Crystal  Symmetry  Functional  Remark  Calculated band-gap energy [eV]
NaYZrS4  P2/m  HSE06  -  2.0
Sr2PaS4  Pbam  r2SCAN+rVV10  -  0.8
Nd2Te4O11  C2/c  HSE06  4f levels left out  4.7
Ti2Te3Se  P-3m1  HSE06  -  0.0